Within DFT-r2SCAN, Al$_{3}$Rh [C2/c, #15] is found to have a calculated energy gap of 0.00 eV.

ZrCuSn [P63mc] was studied in WC, where its calculated energy gap equals 0.00 eV.

MoTiS$_{3}$Te [P3m1, #156] was studied in DFT-HSE06, where its calculated energy gap equals 0.00 eV.

barium titanium nitride (BaTiN₂) [I-42d] was studied in M05-2X, where its calculated energy gap equals 5.29 eV.